Simulation summary

reaction [Pb(C2HO4)(H2O)2]⁺(aq) ⇌ [Pb(C2O4)(H2O)2](aq) + H⁺(aq), ligand, in any protonation state: oxalate
functional: LC-ωPBE-D3(BJ)/SMD//B3LYP-D4 with no outer waters and a literature proton hydration energy
remark: the same calculation in ωB97M-V/SMD missed its lab check; the method's mean absolute error on like measurements is 4.1 log units
pK_a at 25 °C: 0.3

acid–base equilibrium [RhCl(H2O)5]²⁺ ⇌ H⁺ + [RhCl(OH)(H2O)4]⁺ in aqueous medium
functional: ωB97M-V/SMD//B3LYP-D4 with 12 explicit outer waters
remark: this method missed its lab check; the method's mean absolute error on like measurements is 1.6 log units
pK_a at 25 °C: 1.2
standard reaction free energy ΔG° at 25 °C: 7.1 kJ/mol

acid–base equilibrium [Ca(NH2OH)(H2O)7]²⁺ ⇌ H⁺ + [Ca(NH2OH)(OH)(H2O)6]⁺ in aqueous medium, ligand, in any protonation state: hydroxylamine
functional: r2SCAN-D4/SMD//B3LYP-D4 with 12 explicit outer waters
remark: the same calculation in ωB97M-V/SMD missed its lab check; the method's mean absolute error on like measurements is 2.6 log units
pK_a at 25 °C: 9.3

reaction [Hg(C2H3O2)(H2O)3]⁺(aq) ⇌ [Hg(C2H3O2)(OH)(H2O)2](aq) + H⁺(aq), ligand, in any protonation state: acetate
functional: ωB97M-V/SMD//B3LYP-D4 with 12 explicit outer waters
remark: this method missed its lab check; the method's mean absolute error on like measurements is 1.6 log units; a structure keeps a stray imaginary mode
pK_a at 25 °C: 3.4
standard reaction free energy ΔG° at 25 °C: 19.6 kJ/mol

acid ionization of [Ce(C4H5O6)(H2O)6]³⁺ in water to H⁺ and the conjugate base [Ce(C4H4O6)(H2O)6]²⁺, ligand, in any protonation state: L-tartrate
functional: ωB97M-V/C-PCM//B3LYP-D4 with no outer waters and a literature proton hydration energy
remark: the same calculation in ωB97M-V/SMD missed its lab check
pK_a at 25 °C: -9.1